Simulation summary

formula & case & theory & remark & overall mean magnitude of the ¹¹⁵In NMR quadrupolar coupling C_Q [MHz] & magnitude of the ¹¹⁵In quadrupole coupling constant C_Q averaged over the 12 atoms with 5 O nearest neighbors [MHz] & magnitude of the ¹¹⁵In quadrupole coupling constant C_Q averaged over the 11 atoms with 6 O nearest neighbors [MHz] \\
\hline
non-crystalline InGaZnO$_4$ & 24 In atoms, defect-free quenched configuration #5 & r2SCAN & such values missed their lab check, which had only other elements; a learned potential made the glass & 184 & 178 & 188 \\